formula	system	method	length of the Cl–Si bond in the adsorbed state [Å]	longest intra-adsorbate Si-H bond length [Å]
SiH₂Cl₂ adsorbed on the Cl-precovered (6.9 nm⁻²), Ni/Si-terminated NiSi(111) surface	supercell area of 1.16 nm²	rev-vdW-DF2	2.06	1.49